Simulation summary

At the MACE-MPA-0+D3(BJ) (machine-learned potential) level, Cd2Zn3S3Se2 in Imm2 (+3% biaxial strain in the (010) plane, other dimensions held) shows a total energy per atom referenced to zero strain of 17.61 meV atom⁻¹ and an average in-plane normal stress (+ tensile, − compressive) of 3.813 GPa.
At the SCAN level, RhPtIrAl3 in P4mm shows an average DOS within approximately ±0.2 eV of the Fermi level of 0.208 states/eV per atom.
According to DFT (LDA), AlTe in Fm-3m has a ΔHf of -0.25 eV atom⁻¹.
At the DFT-r2SCAN level, CuBiOTe in P4/nmm (-0.75% uniaxial strain along [100]) shows a total energy per atom referenced to zero strain of 0.354 meV atom⁻¹ and a σ (uniaxial, tension positive) of -0.799 GPa.